We ran r²SCAN+SOC on In on the Al site (next to 7 Al and 5 W) in W₂MoAl₈ [C2/m] (on 1 of 24 sublattice sites) (remark: doubtful: it includes the strain energy of another functional's geometry) and found that its substitution energy E_sub is 1.3 eV.